Compound & System & Method & Remark & Result \\
\hline
amorphous phase of In-Ga-Zn-O with 1:1:2 cation stoichiometry & O atom (bonded to 1 Ga and 3 Zn; 3.01 Å from the defect) at an O vacancy holding two H (charge +2; as one H on metal and a hydroxyl; the missing O was bonded to 1 In, 1 Ga and 2 Zn; nearest metals Zn at 2.0 Å, Zn at 2.0 Å, In at 2.2 Å, Ga at 2.4 Å and Zn at 3.4 Å) & HSE06 on r2SCAN geometries & such values missed their lab check; a learned potential made the glass & ¹⁷O NMR quadrupolar coupling parameter C_Q 3.48 MHz \\
Hf(CH3NCH2)(N(CH3)2)2Cp adsorbed on Hf/N-terminated HfN(100) & - & rev-vdW-DF2 & this method missed its lab check; some starts fell apart, so it may be short-lived & ΔE$_f$ [Hf(s), CH$_4$(g), NH$_3$(g), H$_2$(g) reference] 6.27 eV \\
metal-insulator-metal stack (monoclinic HfO$_2$(001), Ti$_3$AlC(001) electrodes) & Al atom (bonded to 7 Ti at 2.72 to 2.90 Å, 1 Al at 2.74 Å and 1 Hf at 3.35 Å; bonded to the added Al; in the electrode's outer plane) at Al on Ti's site (in the electrode's outer plane) in a stack & PBEsol ΔSCF on r2SCAN geometries & atoms' shifts narrowly missed their lab check; one small model of the interface; the stack's own moments are left out; the frozen core made Al's shifts 12% off in test molecules & ΔE$_B$(Al 2p) relative to the electrode-interior average without the defect -0.25 eV; Al 2p initial-state shift with respect to the average binding energy in the electrode interior of the defect-free stack -0.13 eV; final-state (FS) part of the aluminum 2p photoemission shift from the average line inside the electrode before the defect is introduced -0.12 eV \\
reaction Zr(cyclo[CCHCHCHCH])Cl3* → ZrCl3* + cyclo[CCHCHCHCH]* on Si-terminated ZrSi2(021) (axes c < a < b) & - & optB88-vdW//rev-vdW-DF2 & this method puts whole depositions too far uphill & reaction energy with each species adsorbed separately -0.18 eV \\